Simulation summary

When hexagonal Cr7FeN16 in No. 187 is calculated with DFT-r2SCAN, the formation enthalpy is -0.23 eV per atom.